{"compound": "Co2O8PaRe", "space_group": "Cmmm", "method": "HSE", "theoretical least direct gap [eV]": 2.29, "theoretical band gap with spin-orbit coupling [eV]": 2.13}
{"compound": "CrLi2O8P2", "space_group": "Cc", "method": "r2SCAN+U", "theoretical least direct gap [eV]": 0.29}
{"compound": "CNaO5Pu", "space_group": "P63/mmc", "method": "r²SCAN", "theoretical least direct gap [eV]": 2.19, "theoretical band gap with spin-orbit coupling [eV]": 1.74}
{"compound": "GeO5Pb3", "space_group": "P21", "method": "r²SCAN", "theoretical least direct gap [eV]": 2.84, "theoretical band gap with spin-orbit coupling [eV]": 2.59}